Simulation summary

Compound, Symmetry, System, Method, Remark, Result
Ba2Mg17, R-3m, H_i, r2SCAN, -, H–host binding energy for a single guest atom 0.32 eV; relaxation volume of one H interstitial -0.6 Å^3; change in the cell's net magnetic moment due to a single hydrogen interstitial 0.00 μB
ScPd7As2, I4/mmm, H_i, r2SCAN, -, H–host binding energy for a single guest atom -0.27 eV; relaxation volume of one H interstitial 2.8 Å^3; change in the cell's net magnetic moment due to a single hydrogen interstitial 0.00 μB
kotulskite (palladium monotelluride), P63/mmc, H_i, r2SCAN, -, H–host binding energy for a single guest atom -0.93 eV; relaxation volume of one H interstitial 8.4 Å^3; change in the cell's net magnetic moment due to a single hydrogen interstitial 0.00 μB
HfZr5N3, Cmmm, interstitial H, r2SCAN, -, H–host binding energy for a single guest atom 0.62 eV; relaxation volume of one H interstitial -0.8 Å^3; change in the cell's net magnetic moment due to a single hydrogen interstitial 0.00 μB
Zr5RuSb2, I4/mcm, H_i, r2SCAN, -, H–host binding energy for a single guest atom 1.21 eV; relaxation volume of one H interstitial -1.0 Å^3; change in the cell's net magnetic moment due to a single hydrogen interstitial 0.00 μB
Pt2Ge3, Pnma, H_i, r2SCAN, -, H–host binding energy for a single guest atom -0.52 eV; relaxation volume of one H interstitial 2.5 Å^3; change in the cell's net magnetic moment due to a single hydrogen interstitial 0.00 μB
Ti2InN MAX phase, -, H_i, r2SCAN, -, H–host binding energy for a single guest atom -0.31 eV; relaxation volume of one H interstitial 3.1 Å^3; change in the cell's net magnetic moment due to a single hydrogen interstitial 0.00 μB
Sr2Au3As, Imm2, H_i, r2SCAN, in a cell of 12 atoms, H–host binding energy for a single guest atom -0.19 eV; relaxation volume of one H interstitial 3.7 Å^3